BaSrMgPd [R3m]
functional: r2SCAN+rVV10
layer thickness between outermost nuclei: 4.37 Å
layer strain when freed: -0.2 %
layer spacing in the crystal: 8.28 Å
shortest contact between layers: 4.69 Å

Bi₂MgO₄(312̄) slab [C2/m], Bi-terminated, with O beneath, from the bulk band edges
functional: r2SCAN
electron affinity: 2.86 eV